Calculated properties

At the DD-r2SCAN + one-dimensional multiphonon theory with HSE06 coupling level, the V<sub>Si</sub>–P<sub>Si</sub> center in 4H-SiC (on the hexagonal site of Si and the quasi-cubic site of Si, net spin 3 μB at charge 0 and 2 μB at charge -1, in a metastable form at charge 0) (remark: other routes probably dominate; such values missed their lab check badly, and real capture can be far faster) shows a direct multiphonon hole capture cross-section at room temperature, charge state -1 of 1.6e-22 cm².